Calculated properties

- Ru-Rh compound RuRh4 (space group C2/m): SevenNet-0 (machine-learned potential) volume 14 Å³/atom
- CdPbP2 (space group I-42d): DFT (PBEsol) formation energy 0.1 eV/atom
- Ba-Pt-Cu-Au compound BaPt2CuAu2 (space group Cccm): DFT (r2SCAN) transverse speed of sound in a polycrystal 1.724 km/s, elastic Debye temperature 212.7 K
- Li-Mo-Os-Al compound LiMoOsAl (space group F-43m), (110) surface, 4.3 Å thick film: DFT (r2SCAN) work function 3.7 eV